DFT results

Q: What does ωB97M-V//ωB97X-D3(BJ) give for gaseous CF3CFI (remark: not checked against measurements)?
A: The adiabatic electron affinity is 2.27 eV.

Task: estimate the RPBE//rev-vdW-DF2 result for the reaction Mo(HN(CH3)2)(N(CH3)2)2(NH)* → Mo(N(CH3)2)2(NH)* + HN(CH3)2* on Mo/N-terminated β-Mo2N(001) (remark: this method puts whole depositions too far uphill).
Answer: reaction energy (each species adsorbed separately) -0.25 eV

Q: What does ωB97M-V/SMD//B3LYP-D4 give for the Ge–O bond-breaking reaction in aqueous HF2⁻ etching of SiGe oxide, modeled by the Ge(OH)3-OSiH3 cluster (1 M etchant, 3 more waters treated explicitly, associative channel) (remark: this method missed its lab check)?
A: The Gibbs energy barrier at 25 °C (largest rise from the reactants or any minimum reached first) is 33.1 kJ/mol, the log10 of the Eyring rate per bond in s⁻¹ (25 °C, 1 mol/L of etchant) is 7.0 and the log10 of the second-order Eyring rate constant per bond in L mol⁻¹ s⁻¹ (25 °C, dilute limit) is 7.0.

Q: What does CCSD(T)//ωB97X-D3(BJ) give for gaseous Et2O (name: diethyl ether)?
A: The vertical ionization energy is 9.86 eV and the adiabatic ionization energy is 9.56 eV.

Task: estimate the ωB97M-V//ωB97X-D3(BJ) result for the gas-phase electron-impact dissociative ionization e + MoHCl → MoCl⁺ + H + 2e (remark: not checked against measurements).
Answer: thermochemical threshold energy at 0 K 10.47 eV

Q: What does r2SCAN+rVV10//rev-vdW-DF2 give for the reaction Rh(C2H4)2Cp(g) + 5/4 (CH3)3CNH2(g) → Rh(s) + 51/8 C2H4(g) + 5/4 HCN(g) (remark: this method missed its lab check, putting depositions too far uphill)?
A: The electronic reaction energy is 5.98 eV, the reaction free energy with each gas at 1 bar (200 °C) is 1.30 eV, the reaction free energy with each gas at 1 bar (300 °C) is 0.43 eV and the reaction free energy with each gas at 1 bar (400 °C) is -0.43 eV.

Q: What does HSE06 + Boltzmann transport with a constant mean free path give for γ-MoC (space group P-6m2) (r2SCAN structure) (remark: the same calculation in r2SCAN missed its lab check)?
A: The ordinary weak-field Hall coefficient at 295 K (negative if electron-like) (field along a) is 5.26 ×10⁻¹⁰ m³/C, the ordinary weak-field Hall coefficient at 295 K (negative if electron-like) (field along c) is 7.27 ×10⁻¹⁰ m³/C and the ordinary weak-field Hall coefficient at 295 K (negative if electron-like) (averaged over directions) is 5.93 ×10⁻¹⁰ m³/C.

Task: estimate the transition-state theory on r2SCAN+rVV10 result for one adsorbed Nb atom on an Ru(0001) substrate (remark: this method missed its lab check on barriers; the program warned about an electronic state).
Answer: rate per path of hopping in the easiest direction (25 °C) 4200 s⁻¹, rate per path of hopping in the easiest direction (100 °C) 250000 s⁻¹, rate per path of hopping in the easiest direction (250 °C) 2.6e+07 s⁻¹ and rate per path of hopping in the easiest direction (400 °C) 3.4e+08 s⁻¹